Simulation summary

When rhombohedral AsSb₃STe₅ (R3m) is calculated with PBE+D3(BJ), the calculated lowest direct band-gap energy E_dir is 0.322 eV. When orthorhombic TaVO₄ (Cmmm) (5 GPa) is calculated with PET-OMat-S (machine-learned potential), the average volume per atom is 11.3 A^3/atom.